Task: estimate the r²SCAN shifted to the HSE06 gap result for Ge1 S5 Sn4 (space group No. 79).
Answer: ordinary-ray index of refraction at a wavelength of 589 nm 4.97 and refractive index along the c axis at 589 nm 4.50

Q: What does r²SCAN+rVV10 shifted to the HSE06 gap give for F5 Sb1 Sn1 (space group No. 57)?
A: The refractive index along the a axis at 589 nm is 1.79, the refractive index along the b axis at 589 nm is 1.82 and the refractive index along the c axis at 589 nm is 1.86.

Task: estimate the r²SCAN+rVV10 shifted to the HSE06 gap result for Rb2S5 (space group P212121).
Answer: refractive index along the a axis at 589 nm 2.29, refractive index along the b axis at 589 nm 2.16 and refractive index along the c axis at 589 nm 2.16

Q: What does r²SCAN+rVV10 shifted to the HSE06 gap give for H1 Nb1 Se2 (space group No. 160)?
A: The ordinary-ray index of refraction at a wavelength of 589 nm is 3.91 and the refractive index along the c axis at 589 nm is 3.42.

Task: estimate the r²SCAN+rVV10 shifted to the HSE06 gap result for Li$_{2}$HPO$_{3}$·H$_{2}$O (space group No. 14).
Answer: refractive index at 589 nm at 36° to the c axis 1.54, refractive index along the b axis at 589 nm 1.54 and principal refractive index at 589 nm (32° from a) 1.56

Task: estimate the r²SCAN shifted to the HSE06 gap result for As1 Ga1 O1 Sr1 (space group No. 186).
Answer: ordinary-ray index of refraction at a wavelength of 589 nm 3.30 and refractive index along the c axis at 589 nm 2.35

Task: estimate the r²SCAN+rVV10 shifted to the HSE06 gap result for Br6 Ho1 Na3 (space group No. 146).
Answer: ordinary-ray index of refraction at a wavelength of 589 nm 1.78 and refractive index along the c axis at 589 nm 1.79

Task: estimate the r²SCAN shifted to the HSE06 gap result for B1 Mg1 O4 Sc1 (space group No. 26).
Answer: refractive index along the a axis at 589 nm 1.76, refractive index along the b axis at 589 nm 1.82 and refractive index along the c axis at 589 nm 1.78

Task: estimate the r²SCAN shifted to the HSE06 gap result for Ag2 F7 Sn1 (space group No. 15).
Answer: principal refractive index at 589 nm (9° from a) 0.66, n(589 nm) nearly ⊥ ab 1.61 and refractive index along the b axis at 589 nm 1.71

Task: estimate the r²SCAN+U+rVV10 shifted to the HSE06 gap result for Cs2GaTiI6 (space group Immm).
Answer: refractive index along the a axis at 589 nm 2.67, refractive index along the b axis at 589 nm 2.63 and refractive index along the c axis at 589 nm 2.72

Task: estimate the r²SCAN shifted to the HSE06 gap result for Li2 S3 Se1 Tl2 (space group No. 5).
Answer: principal refractive index at 589 nm (8° from a) 2.90, n(589 nm) nearly ⊥ ab 2.97 and refractive index along the b axis at 589 nm 2.99

Q: What does r²SCAN+rVV10 shifted to the HSE06 gap give for O6 Pb3 W1 (space group No. 14)?
A: The refractive index along the b axis at 589 nm is 2.42, the principal refractive index at 589 nm (33° from a) is 2.44 and the refractive index at 589 nm at 36° to the c axis is 2.53.